DFT results

compound  case  method  remark  mean Born charge of cerium [e]  mean Born charge of zirconium [e]  mean Born charge of oxygen [e]
monoclinic (P21/c) ZrO2 with Ce on 6.25% of the cation sites  clamped to the polar phase's (001) plane at -3% biaxial strain, in its own lowest orientation, one quasi-random Zr30Ce2O64 cell  r2SCAN+rVV10  the monoclinic phase is strongly distorted  5.49  5.37  -2.69